| Crystal | Space group | Functional | Result |
|---|---|---|---|
| TiSn₃O₅ | Pmc2₁ | r2SCAN | E_b (hydrogenic acceptor) 27.0 meV; acceptor Bohr radius 10.4 Å; static dielectric constant for point-charge screening 24.7 |
| BaPbSnTeSe₂ | Cm | r²SCAN+rVV10 | E_b (hydrogenic acceptor) 5.0 meV; acceptor Bohr radius 44.8 Å; hydrogenic donor ionization energy E_D 7.8 meV; orbit radius of a donor electron in the hydrogenic model 27.1 Å; static dielectric constant for point-charge screening 31.8 |
| TlSbO₄ | P2₁/c | r2SCAN | E_b (hydrogenic acceptor) 167.65 meV; acceptor Bohr radius 2.7 Å; hydrogenic donor ionization energy E_D 15.52 meV; orbit radius of a donor electron in the hydrogenic model 27.4 Å; static dielectric constant for point-charge screening 16.8 |
| MgZn₃Se₄ | P4̄3m | r2SCAN | E_b (hydrogenic acceptor) 172.5 meV; acceptor Bohr radius 4.9 Å; hydrogenic donor ionization energy E_D 28.2 meV; orbit radius of a donor electron in the hydrogenic model 29.1 Å; static dielectric constant for point-charge screening 8.8 |